{"compound": "diamond cubic Si", "space_group": "Fd-3m", "system": "Ti on Si's site, charge -1, spin 1/2, about D2d symmetry", "method": "HSE06 hybrid DFT", "remark": "sensitive to the k-mesh", "sum of Si atomic spin populations [electrons]": 0.10, "sum of Ti atomic spin populations [electrons]": 0.90}